First-principles data

amorphous SiO2 with one OH group to six Si (modelled as Si36O75H6), one CH4 molecule, at one cell's lowest site, centred 3.34 Å from the nearest atom of the undisturbed glass, closest contact H to H 2.57 Å, at rest; r2SCAN+rVV10 (remark: the glass is a bond-switching model); guest harm. vib. freq. (highest, glass fixed): 3130 cm-1; 2nd highest guest harmonic frequency in the frozen-host approximation: 3120 cm-1; harmonic wavenumber ν̃ of the 3rd highest guest mode in a rigid glass matrix: 3120 cm-1; harmonic wavenumber ν̃ of the 4th highest guest mode in a rigid glass matrix: 3000 cm-1; harmonic wavenumber ν̃ of the 5th highest guest mode in a rigid glass matrix: 1540 cm-1; harmonic wavenumber ν̃ of the 6th highest guest mode in a rigid glass matrix: 1540 cm-1
amorphous organosilicate dielectric (SiCOH) averaging 0.67 methyl groups per silicon atom (simulated as Si27C18O45H54), one Kr atom, at the TS, bottleneck of one cell, d(center–nearest atom) = 1.54 Å in the unperturbed host, guest–host d_min = 2.74 Å for Kr···H; r2SCAN+rVV10 (remark: the glass is a bond-switching model); guest harm. vib. freq. (highest, glass fixed): 100 cm-1; 2nd highest guest harmonic frequency in the frozen-host approximation: 70 cm-1
low-density amorphous SiO2, one Xe atom, at the transition state in the bottleneck of one simulation cell, within a ring of 9 Si and 9 O, centered 2.56 Å from the nearest atom of the unperturbed glass, shortest contact Xe···O 2.98 Å; r2SCAN+rVV10 (remark: the glass is a bond-switching model); guest harm. vib. freq. (highest, glass fixed): 120 cm-1; 2nd highest guest harmonic frequency in the frozen-host approximation: 40 cm-1
Si4O5N2 with an amorphous structure, one CO molecule, at one cell's bottleneck, in a ring of 6 Si, 3 N and 3 O atoms, centred 2.05 Å from the nearest atom of the undisturbed glass, closest contact O to O 2.47 Å, at the transition state; r2SCAN+rVV10 (remark: a learned potential made the glass; for the intact gas, which may also react with the glass); guest harm. vib. freq. (highest, glass fixed): 2140 cm-1; 2nd highest guest harmonic frequency in the frozen-host approximation: 300 cm-1; harmonic wavenumber ν̃ of the 3rd highest guest mode in a rigid glass matrix: 290 cm-1; harmonic wavenumber ν̃ of the 4th highest guest mode in a rigid glass matrix: 260 cm-1; harmonic wavenumber ν̃ of the 5th highest guest mode in a rigid glass matrix: 250 cm-1
amorphous SiOCN with 11% H (modelled as Si40O40N18C10H14), one H2O molecule, at one cell's lowest site, centred 1.99 Å from the nearest atom of the undisturbed glass, closest contact H to N 1.83 Å, at rest; r2SCAN+rVV10 (remark: the glass is a bond-switching model; for the intact gas, which may also react with the glass); guest harm. vib. freq. (highest, glass fixed): 3810 cm-1; 2nd highest guest harmonic frequency in the frozen-host approximation: 3280 cm-1; harmonic wavenumber ν̃ of the 3rd highest guest mode in a rigid glass matrix: 1620 cm-1; harmonic wavenumber ν̃ of the 4th highest guest mode in a rigid glass matrix: 770 cm-1; harmonic wavenumber ν̃ of the 5th highest guest mode in a rigid glass matrix: 540 cm-1; harmonic wavenumber ν̃ of the 6th highest guest mode in a rigid glass matrix: 340 cm-1
hydrogenated amorphous silicon, with 10% H (modelled as H12Si108), one CH4 molecule, at one cell's lowest site, centred 2.09 Å from the nearest atom of the undisturbed glass, closest contact H to H 2.06 Å, at rest; r2SCAN+rVV10 (remark: a learned potential made the glass); harmonic wavenumber ν̃ of the 13th highest guest mode in a rigid glass matrix: 190 cm-1; harmonic wavenumber ν̃ of the 14th highest guest mode in a rigid glass matrix: 160 cm-1
Si44N62H26 supercell representing amorphous SiN:H with 20 at% H, one H2O molecule, saddle-point configuration at the limiting constriction of one cell, centered 0.62 Å from the nearest atom of the unperturbed glass matrix, minimum contact distance 1.40 Å (H to H); r2SCAN+rVV10 (remark: the glass is a bond-switching model; for the intact gas, which may also react with the glass); guest harm. vib. freq. (highest, glass fixed): 3510 cm-1; 2nd highest guest harmonic frequency in the frozen-host approximation: 3400 cm-1; harmonic wavenumber ν̃ of the 3rd highest guest mode in a rigid glass matrix: 1560 cm-1; harmonic wavenumber ν̃ of the 4th highest guest mode in a rigid glass matrix: 750 cm-1; harmonic wavenumber ν̃ of the 5th highest guest mode in a rigid glass matrix: 700 cm-1; harmonic wavenumber ν̃ of the 6th highest guest mode in a rigid glass matrix: 350 cm-1
borophosphosilicate glass (Si28B6P4O75, B:P:Si = 3:2:14), one Kr atom, at rest in the lowest-energy site of one cell, centered 3.09 Å from the nearest atom of the pristine glass, shortest contact Kr–O 3.23 Å; r2SCAN+rVV10 (remark: the glass is a bond-switching model); guest harm. vib. freq. (highest, glass fixed): 80 cm-1; 2nd highest guest harmonic frequency in the frozen-host approximation: 50 cm-1; harmonic wavenumber ν̃ of the 3rd highest guest mode in a rigid glass matrix: 40 cm-1
hydrogen-free a-SiOC containing 9 at.% carbon (Si42C10O64 cell), one He atom, at one cell's lowest site, centred 2.97 Å from the nearest atom of the undisturbed glass, closest contacts He to O 2.98 Å and He to O 3.07 Å, at rest; r2SCAN+rVV10 (remark: the glass is a bond-switching model); guest harm. vib. freq. (highest, glass fixed): 120 cm-1; 2nd highest guest harmonic frequency in the frozen-host approximation: 90 cm-1
phosphosilicate glass (PSG) with P:Si = 1:8 (Si32P4O74 model), one H2O molecule, at the transition state in the bottleneck of one simulation cell, within a ring of 8 Si and 8 O, centered 1.46 Å from the nearest atom of the unperturbed glass, shortest contact H···O 1.56 Å; r2SCAN+rVV10 (remark: the glass is a bond-switching model; a lower path may be missing); harmonic wavenumber ν̃ of the 7th highest guest mode in a rigid glass matrix: 520 cm-1; harmonic wavenumber ν̃ of the 8th highest guest mode in a rigid glass matrix: 390 cm-1
HfSiO4 with an amorphous structure, one H2O molecule, at the TS, bottleneck of one cell, d(center–nearest atom) = 1.93 Å in the unperturbed host, guest–host d_min = 1.71 Å for H···O; r2SCAN+rVV10 (remark: a learned potential made the glass; for the intact gas, which may also react with the glass; the gas only turns or shifts at the saddle; the barrier is only a lower bound for its path); harmonic wavenumber ν̃ of the 7th highest guest mode in a rigid glass matrix: 520 cm-1; harmonic wavenumber ν̃ of the 8th highest guest mode in a rigid glass matrix: 330 cm-1
amorphous hydrogenated carbon (a-C:H) containing 36 at.% hydrogen (C96H54 model), one CO2 molecule, at rest in the lowest-energy site of one cell, centered 2.69 Å from the nearest atom of the pristine glass, shortest contact O–H 2.46 Å; r2SCAN+rVV10 (remark: the glass is a bond-switching model; for the intact gas, which may also react with the glass); harmonic wavenumber ν̃ of the 7th highest guest mode in a rigid glass matrix: 80 cm-1; harmonic wavenumber ν̃ of the 8th highest guest mode in a rigid glass matrix: 70 cm-1; harmonic wavenumber ν̃ of the 9th highest guest mode in a rigid glass matrix: 40 cm-1
hydrogenated amorphous silicon carbide (a-SiC:H, 42 at.% H, Si40C44H60 cell), one Ar atom, at the TS, bottleneck of one cell, d(center–nearest atom) = 1.6 Å in the unperturbed host, guest–host d_min = 2.02 Å for Ar···H; r2SCAN+rVV10 (remark: the glass is a bond-switching model); guest harm. vib. freq. (highest, glass fixed): 260 cm-1; 2nd highest guest harmonic frequency in the frozen-host approximation: 150 cm-1
OSG network (SiCOH) of composition Si30C10O55H30 with a third as many CH3 groups as silicon atoms, one He atom, at the saddle point, passing through a ring of 11 Si and 11 O at one cell's bottleneck, centered 1.78 Å from the nearest atom of the glass before gas insertion, closest approach He to H 2.09 Å; r2SCAN+rVV10 (remark: the glass is a bond-switching model); guest harm. vib. freq. (highest, glass fixed): 420 cm-1; 2nd highest guest harmonic frequency in the frozen-host approximation: 170 cm-1